First-principles data

## BaSn(PO4)2 (space group C2/m), (11-2) surface, ending in O over O and 2 O
DFT-r2SCAN results
surface energy: 0.8 J/m²